DFT results

cubic La2O3, N-for-O substitution by DD-RSH-CAM (remark: this charge state isn't settled) -> d_min(N–La), q = 0 2.48 Å, displacement of N from the lattice site in charge state 0 0.07 Å, d_min(N–La), q = -1 2.37 Å, displacement of N from the lattice site in charge state -1 0.02 Å